Calculated properties

We ran r²SCAN+U on Ba3CoSb2O9 (space group P-3m1) (remark: without LO-TO splitting) and found that its highest zone-center phonon frequency is 728 cm-1.
When AlIrO6Y (space group P-31c, no. 163) (T = 600 K) is calculated with r2SCAN, the frequency below which heat is carried (50%) is 71 cm-1 and the frequency below which heat is carried (90%) is 172 cm-1.
We ran HSE06 + spin-orbit coupling on n-type conduction in InSbSe2 (space group R-3m, no. 166) and found that its highest power factor over relaxation time (300 K) is 20 ×10¹⁰ W/(m K² s), its highest power factor over relaxation time (600 K) is 54 ×10¹⁰ W/(m K² s) and its highest power factor over relaxation time (900 K) is 95 ×10¹⁰ W/(m K² s).
We ran r2SCAN on BaMgO8Si2Sr2 (space group P-3m1, no. 164) (T = 600 K) and found that its frequency below which heat is carried (50%) is 125 cm-1 and its frequency below which heat is carried (90%) is 409 cm-1.